Simulation summary

We ran DFT (LDA) on Ga4Re3MnSi4 [I4mm, #107] (remark: doubtful: it includes the strain energy of another functional's geometry) and found that its ReGaSi–MnGaSi mixing energy (P4/nmm endmembers as reference) is 18.54 meV/atom.